| crystal | symmetry | system | method | remark | result |
|---|---|---|---|---|---|
| aluminum arsenide (AlAs) | - | missing As atom, total spin moment of 0 μB in the +3 charge state and 1 μB in the +2 charge state | DD-r2SCAN | one charge is never the lowest (negative U) | (3+/2+) level relative to the valence band maximum 0.48 eV; (3+/2+) level's depth below the conduction band minimum 1.87 eV |
| alpha-Al2O3 | R-3c | Ir on Al's site, charge +2, spin 1, about C1 symmetry, nucleus: O with 3 Al at 1.93 to 2.11 Å and 1 Ir at 1.94 Å, 1.94 Å from the atom with the most spin | HSE06 | - | principal component of A(¹⁷O) with the smallest absolute value -3.90 MHz; ¹⁷O principal hyperfine coupling constant (middle by magnitude) 6.45 MHz; largest-magnitude principal value of the ¹⁷O hyperfine tensor -13.2 MHz; core-polarization contribution to the ¹⁷O isotropic hyperfine coupling constant 6.30 MHz |
| CH3CH2I(ads) → C2H5(ads) + I(ads) on Mo(110) at an O precoverage of 10.7 nm⁻² | - | lateral cell area: 1.12 nm² | RPBE//rev-vdW-DF2 | the layer has a lower arrangement that the search missed; the barrier may be too high, as the path starts above the reactants' lowest state; the layer rearranges into a higher form than its reference, and a lower one may exist | transition-state energy relative to the adsorbed reactant 1.23 eV; reverse barrier referenced to the products adsorbed separately 2.13 eV; transition-state destabilisation relative to the clean surface, both energies referenced to the gas (positive = less stable) 1.21 eV |
| gaseous RhCp(CO)(thf)⁻ | - | doublet, in loosely held pieces, anion of: carbonyl(cyclopentadienyl)(tetrahydrofuran)rhodium | ωB97X-D3(BJ) | - | Hirshfeld charge of the rhodium atom 0.06 e; Hirshfeld atomic spin population of rhodium 0.76 |
| 2H-molybdenum diselenide | - | K at an interstitial site | DD-RSH-CAM | - | nearest-neighbour distance dNN of K (neighbour: Se), charge +1 2.76 Å |
| C on Ga's site with added H near the interface of SiO2 on the polar faces of GaN | - | 3.7 Å deep in GaN, interface 1, Ga-face (0001) GaN/SiO2 | HSE06 | one site in one model; the passivant doesn't stay bonded at the defect | net spin moment of the cell at charge +1 1 Bohr magnetons; Hirshfeld spin population of the most spin-polarized atom, C, charge state +1 0.47 Bohr magnetons |
| N diffusion along the Σ11 (332)[1-10] symmetric tilt grain boundary in bcc Ta | - | - | PBEsol | the same calculation in r2SCAN missed its lab check | E_seg relative to the most stable bulk Ta site (negative = bound) -0.55 eV |
| amorphous In2O3 | - | O atom (bonded to 3 In; to 4 In without the defect; 3.35 Å from the defect) at an O vacancy holding one H (charge +1; as H on metal; the missing O was bonded to 4 In; nearest metals In at 2.3 Å, In at 2.4 Å, In at 2.5 Å, In at 2.6 Å and In at 3.5 Å) | LAK on r2SCAN geometries | such values missed their lab check; a learned potential made the glass | nuclear quadrupole coupling constant C_Q of ¹⁷O 5.01 MHz |
| Rh(111) (clean surface) | - | C atom (in C4H10NSi; bonded to 2 H, N and C; one of 2 alike) of reacted SiH3(NEt2) (split into C4H10NSi (on Rh) and 3 × H (on Rh)), coverage 1.01 × 10¹⁴ cm⁻² | RPBE ΔSCF on r2SCAN+rVV10 geometries | not checked against measurements; other products may be lower; the hole is probably overscreened in this small cell | core-level C 1s binding-energy shift (relative to C bonded to 2 H, N and C in gaseous SiH3(NEt2), after adding the adsorbate-free surface's work function) -0.68 eV |
| SiH2Cl on N(CH3)2-precovered (4.0 nm⁻²) Si-terminated tetragonal WSi2(112) | - | lateral cell area: 1.24 nm² | rev-vdW-DF2 | this method missed its lab check on clean surfaces | formation energy referenced to gas-phase SiH4, HCl and H2 -1.23 eV; change in adsorbate binding energy from the clean surface (positive = weakened, negative = strengthened) 0.46 eV |
| gallium nitride (GaN) | - | defect pair of a missing Ga atom and a missing N atom, total spin moment of 2 μB in the +2 charge state and 1 μB in the +1 charge state | DD-r2SCAN | the carrier moves to other atoms on the way, and a lower barrier may exist; such barriers missed their lab check, and real ones can be far lower | classical hole trapping barrier from configuration-coordinate potential energy curves, defect charge +1 before capture 0.31 eV; hole capture barrier from Marcus theory (initial charge state +1) 0.10 eV |
| Si vacancy near the interface of a pseudomorphically strained Si layer on Si0.75Ge0.25(001) | - | 2.0 Å into the Si from interface 1, at a site bonded to 4 Si, Fermi level at the VBM of Si0.75Ge0.25, against Si | HSE06 | one site in one model; not checked against measurements | formation energy (q = -2) 5.43 eV |
| tungsten diselenide (WSe2) | - | primary W recoil, 2H stacking, 6 Se nearest neighbours, 0 K, 150-atom cell with r2SCAN+rVV10 lattice parameters, initial velocity roughly 3° from [-1010], at 38° to a bond, line of flight passing 1.6 Å from the W atom 2.9 Å ahead, individual trajectory for a 42.8 eV recoil | r2SCAN molecular dynamics | - | PKA displacement at t = 9.85 fs 0.65 Å; PKA displacement at t = 13.49 fs 0.87 Å; PKA displacement at t = 19.48 fs 1.20 Å; PKA displacement at t = 29.39 fs 1.63 Å; PKA displacement at t = 41.64 fs 2.00 Å; PKA displacement at t = 62.99 fs 2.40 Å |
| H transfer to the surface (SiHI2* → SiI2* + H*) on the Si-terminated Mo3Si(110) slab with a preadsorbed Cl layer of 4.4 atoms nm⁻² | - | lateral cell area: 1.35 nm² | harmonic transition-state theory on optB88-vdW//rev-vdW-DF2 | the same calculation in rev-vdW-DF2 missed its lab check on clean surfaces' barriers | lg(k_rev/s⁻¹) at 300 °C, site-normalised, unit coverages 11.1 |
| hydroxylated m-HfO2(-111) with 2.3 terminal OH, 2.3 bridging OH and 2.3 H2O per nm² | - | surface O atom (bonded to H and 3 Hf; 1.6 Å below the adsorbate-free surface's top heavy atom) beside reacted NF3 (split into FNO (with O from the slab, with no bond to the surface) and 2 × F (on Hf)), coverage 0.76 × 10¹⁴ cm⁻² | r2SCAN+rVV10 | other products may be lower | d_O-H 0.97 Å; shortest O–Hf bond length 2.22 Å; length of the longest oxygen–hafnium bond 2.36 Å |
| the aqueous conversion of [Ti(C2O4)2(H2O)3] (pentagonal bipyramidal, singlet, ligand bound by 4 carboxyl O) to [Ti(C2O4)2(H2O)2] (octahedral, singlet, ligand bound by 4 carboxyl O) | - | balanced by liquid water; ligand, in any protonation state: oxalate | LC-ωPBE-D3(BJ)/SMD//B3LYP-D4 with no outer waters | not checked against measurements | standard Gibbs energy change at 25 °C -14.1 kJ/mol |